Simulation summary

Calculations on PrLuO₃ perovskite with HSE06 hybrid DFT (remark: 4f levels left out) yield a theoretical Eg (direct) of 6.17 eV and a theoretical band gap with SOC of 6.02 eV.

With r2SCAN meta-GGA, we obtain for the monoclinic Fe₂Co₁₃ (110) surface [C2/m, monoclinic] a work function Φ of 4.56 eV.

With r2SCAN meta-GGA, we obtain for the tetragonal LaPd₂Al₂ (100) surface [P4/nmm, tetragonal] a work function Φ of 3.88 eV.

With r2SCAN+rVV10, we obtain for 1T-chromium ditelluride a non-dispersion part of the exfoliation energy of 11.4 meV/Å².